Calculations on Fe4 P2 Sc1 (001) in P42/mnm, no. 136 (d_slab = 8.8 Å) with HISS yield a density of states within about 0.2 eV of the Fermi level of 0.206 states/eV per atom, a spin polarisation near the Fermi level of -48.75 % and a largest spin moment on one atom of 2.997 μB.
With DFT (LDA), we obtain for Ir3 Ru1 in P63/mmc, no. 194 a density of states within about 0.2 eV of the Fermi level of 1.091 states/eV per atom.
Calculations on SnGe3 in Pmm2 with EV93 yield a density of states within about 0.2 eV of the Fermi level of 0.027 states/eV per atom.
With DFT-r2SCAN, we obtain for Al1 Ni1 Zr1 (10-10) in P-62m, no. 189 (d_slab = 5.9 Å) a density of states within about 0.2 eV of the Fermi level of 0.777 states/eV per atom.
With DFT (LDA), we obtain for C1 Ge1 Si3 (11-20) in R-3m, no. 166 (d_slab = 3.6 Å) (remark: doubtful) a density of states within about 0.2 eV of the Fermi level of 0.505 states/eV per atom.
Calculations on the (100) surface of SrRuGe3 in I4mm (11.1 Å film) with DFT-PBEsol yield a density of states within about 0.2 eV of the Fermi level of 0.600 states/eV per atom.
Calculations on In1 Pd1 Rh1 Y1 (110) in F-43m, no. 216 (d_slab = 4.7 Å) with DFT-PBEsol yield a density of states within about 0.2 eV of the Fermi level of 0.497 states/eV per atom.
With r2SCAN+SOC, we obtain for the (001) surface of NbPt8 in I4/mmm (5.9 Å film) a density of states within about 0.2 eV of the Fermi level of 0.959 states/eV per atom.
Calculations on Bi2 Hg1 Sn1 in Fm-3m, no. 225 with DFT-r2SCAN (remark: doubtful) yield a density of states within about 0.2 eV of the Fermi level of 0.638 states/eV per atom and a mean Fermi velocity of 8.573 10⁵ m/s.
Calculations on a (001)-oriented film of Ir4 Sn6 Zr1 (thickness t ≈ 10 Å (ordered-cell indices), Pb substitution at the outermost Sn sites) with DFT (LDA) yield a density of states within about 0.2 eV of the Fermi level of 0.501 states/eV per atom.
Calculations on As3 Ba2 La4 N2 (101) in I4/mmm, no. 139 (d_slab = 4.8 Å) with vdW-DF3-opt2 yield a density of states within about 0.2 eV of the Fermi level of 0.552 states/eV per atom.
With DFT-r2SCAN, we obtain for Al3 Rh1 Ru2 (10-10) in P-3m1, no. 164 (d_slab = 14.6 Å) a density of states within about 0.2 eV of the Fermi level of 0.572 states/eV per atom.
Calculations on Au1 Ga2 La3 (110) in P4/mmm, no. 123 (d_slab = 10.6 Å) with rMS-RPBEl yield a density of states within about 0.2 eV of the Fermi level of 0.876 states/eV per atom.
With DFT-r2SCAN, we obtain for Ca1 Hf4 Zn5 (110) in P4/mmm, no. 123 (d_slab = 7.0 Å) a density of states within about 0.2 eV of the Fermi level of 0.768 states/eV per atom.
With HISS, we obtain for Cu4 Pt3 (11-20) in R3m, no. 160 (d_slab = 6.7 Å) a density of states within about 0.2 eV of the Fermi level of 0.328 states/eV per atom.
With DFT (LDA), we obtain for an ultrathin sheet of Hf2 S3 Se3 Ta1 in R3, no. 146 (thickness of 2 layers) a density of states within about 0.2 eV of the Fermi level of 0.428 states/eV per atom.